CsRbSn<sub>2</sub>I<sub>6</sub> (space group No. 6) | HSEsol | formation energy per atom -0.98 eV atom⁻¹
Ta<sub>3</sub>MoB<sub>2</sub> (space group No. 42) | DFT (PBE) | formation energy per atom -0.49 eV atom⁻¹
RbAu<sub>5</sub> (space group No. 191) | DFT (r2SCAN) | formation energy per atom -0.21 eV atom⁻¹
Au<sub>3</sub>In(CN)<sub>6</sub> (space group No. 162) | r2SCANh | formation energy per atom 0.28 eV atom⁻¹
In<sub>2</sub>AsP (space group No. 115) | HSEsol | formation energy per atom -0.32 eV atom⁻¹
GdLuCu<sub>2</sub>Se<sub>4</sub> (space group No. 7) | r2SCAN+rVV10 | formation energy per atom -1.37 eV atom⁻¹
GdCrF<sub>6</sub> (space group No. 225) | r2SCAN+U | formation energy per atom -3.67 eV atom⁻¹
LiCr<sub>2</sub>O<sub>5</sub> (space group No. 15) | r2SCAN+U | formation energy per atom -1.98 eV atom⁻¹
palladium(II) chloride (space group No. 15) | optB86b-vdW | formation energy per atom -0.61 eV atom⁻¹; vs measured: PdCl2 (phase not stated): formation enthalpy -171.5 kJ/mol (298 K)
Pa<sub>3</sub>Ni<sub>2</sub>S<sub>2</sub> (space group No. 166) | DFT (r2SCAN) | formation energy per atom -1.06 eV atom⁻¹
NbOBrF2 (space group Cm) | r2SCAN+rVV10 | formation energy per atom -2.62 eV atom⁻¹
Na<sub>2</sub>ZnTiO<sub>4</sub> (space group No. 1) | DFT (r2SCAN) | formation energy per atom -2.38 eV atom⁻¹
Ge<sub>3</sub>As<sub>2</sub>Te<sub>3</sub> (space group No. 8) | r2SCAN+rVV10 | formation energy per atom 0.02 eV atom⁻¹
Rb<sub>2</sub>LuMnO<sub>4</sub> (space group No. 2) | r2SCAN+U+rVV10 | formation energy per atom -2.41 eV atom⁻¹
CsCl-type barium telluride | HSEsol | formation energy per atom -1.91 eV atom⁻¹; vs measured: BaTe (Fm-3m): formation enthalpy -269.6 kJ/mol
Li<sub>3</sub>Zn<sub>2</sub>B<sub>2</sub>O<sub>5</sub>(BO<sub>3</sub>) (space group No. 38) | DFT (r2SCAN) | formation energy per atom -2.27 eV atom⁻¹
FeMo<sub>3</sub>O<sub>6</sub> (space group No. 7) | r2SCAN+U | formation energy per atom -1.81 eV atom⁻¹
BaPt4Zn4 (space group I4/m), no spin | r2SCAN+rVV10 | formation energy per atom -0.54 eV atom⁻¹
Ti<sub>9</sub>N (space group No. 12) | DFT (r2SCAN) | formation energy per atom -0.41 eV atom⁻¹
KYHgSn (space group No. 216) | DFT (r2SCAN) | formation energy per atom -0.36 eV atom⁻¹
Ca<sub>2</sub>LuCu<sub>4</sub> (space group No. 166) | DFT (r2SCAN) | formation energy per atom -0.16 eV atom⁻¹
LiLuS<sub>2</sub> (space group No. 166) | DFT (PBE) | formation energy per atom -1.84 eV atom⁻¹
LiAgMnTe2 (space group Fdd2) | DFT (r2SCAN) | formation energy per atom -0.59 eV atom⁻¹
ZrTi<sub>2</sub>TaB<sub>6</sub> (space group No. 38) | DFT (r2SCAN) | formation energy per atom -0.99 eV atom⁻¹